{"formula": "C jump along the O-Si⁴⁺-O unit at site 32, with Si-O-Si bond angles of 157° and 152°, in SiO2/Si(001) interface model B at an applied strain of +4.0%", "xc": "HSE06 (VASP, on a learned potential's structure)", "ΔE_f referenced to the same atom in the Si crystal [eV]": 3.75}
{"formula": "P-segregated Σ13(510) tungsten grain boundary (interstitial position 1)", "xc": "PET-MAD (a learned potential)", "average segregation energy per defect [eV]": -3.39, "grain boundary energy (GBE) [J/m2]": 0.1, "excess volume V_ex [Å]": 0.516}
{"formula": "Al-for-Si substitution in layer 3 of wide a-Ti0.50(Si,Ge)0.50/Si0.5Ge0.5 interface sample 3 (site 1, NN: 1 Ge + 3 Si)", "xc": "r2SCAN (VASP, unrelaxed)", "E_seg relative to the bulk [eV]": -0.14, "Φ_Bn shift [eV]": 0.199}
{"formula": "Σ7(123) grain boundary in Cu with O at interstitial site 2", "xc": "DFT (r2SCAN)", "average segregation energy per defect [eV]": -0.91, "grain boundary energy (GBE) [J/m2]": 0.35, "excess volume V_ex [Å]": 0.573}